[r2SCAN+rVV10] polar orthorhombic (Pca21) ZrO2 with Y on 6.25% of the cation sites and compensating vacancies on 1.56% of the O sites, (001) film at -1% biaxial strain, one quasi-random Zr30Y2O63 cell, single domain, axis 1 the long one and 3 along the polarization as counted from fluorite (remark: not checked against measurements): elastic constant C11 = 392 GPa, elastic constant C22 = 379 GPa, elastic constant C33 = 385 GPa, elastic constant C23 = 134 GPa, elastic constant C13 = 126 GPa, elastic constant C12 = 171 GPa
[DFT-PBEsol] wurtzite AlN with 16.7% Ca and 16.7% Hf on the cation sublattice, (0001)-oriented film at +3% biaxial strain, single Al32Ca8Hf8N48 special quasirandom structure, monodomain (remark: not checked against measurements): elastic constant C11 = 235 GPa, elastic constant C12 = 111 GPa, elastic constant C13 = 107 GPa, elastic constant C33 = 149 GPa, elastic constant C44 = 94 GPa